Simulation summary

r2SCAN meta-GGA run on Hf3 N4 Y1 [No. 194] finished: D(E_F) with spin-orbit interaction = 0.28 per eV per atom, cohesive energy per atom with spin-orbit coupling (SOC) = 7.07 eV per atom
r²SCAN+rVV10 run on Cu1 Na1 Se4 Te2 [No. 121] finished: D(E_F) with spin-orbit interaction = 0.32 per eV per atom
r2SCAN meta-GGA run on Bi1 Fe1 O1 Te2 [No. 1] finished: D(E_F) with spin-orbit interaction = 0.29 per eV per atom
r2SCAN meta-GGA run on Al1 Mn2 Ta1 [No. 123] finished: D(E_F) with spin-orbit interaction = 0.47 per eV per atom, cohesive energy per atom with spin-orbit coupling (SOC) = 4.58 eV per atom
r2SCAN meta-GGA run on Pd1 Pt3 Ti2 [No. 65] finished: D(E_F) with spin-orbit interaction = 0.55 per eV per atom
r2SCAN meta-GGA run on Au3 In2 Zn2 [No. 12] finished: D(E_F) with spin-orbit interaction = 0.30 per eV per atom
r2SCAN meta-GGA run on Ge1 Sn1 Tb1 [No. 63] finished: D(E_F) with spin-orbit interaction = 0.40 per eV per atom
r2SCAN meta-GGA run on Au1 Ir1 Zr2 [No. 38] finished: D(E_F) with spin-orbit interaction = 0.59 per eV per atom
r²SCAN+rVV10 run on Bi3 Mn1 Na4 Se8 [No. 166] finished: D(E_F) with spin-orbit interaction = 0.24 per eV per atom
r2SCAN meta-GGA run on Eu1 N5 U4 [No. 166] finished: D(E_F) with spin-orbit interaction = 0.86 per eV per atom
r2SCAN meta-GGA run on LaRuSbO [P4/nmm] finished: D(E_F) with spin-orbit interaction = 0.29 per eV per atom
r2SCAN meta-GGA run on LaYAgAu [F-43m] finished: D(E_F) with spin-orbit interaction = 0.58 per eV per atom